Calculated properties

- MgZn2O3 (#44), Va_Zn: HSE06 hybrid DFT (remark: further charges may be stable) ε(−1/−2) − E_v 1.73 eV, E_c − ε(−1/−2) 1.48 eV
- RbBSe3 (#14), P_Se, Wyckoff 4e, x = 0.44, y = 0.68, z = 0.68: r2SCAN+rVV10 with HSE06 band edges ε(+1/0) − E_v 0.53 eV, E_c − ε(+1/0) 1.97 eV, ε(0/−1) − E_v 0.86 eV, E_c − ε(0/−1) 1.64 eV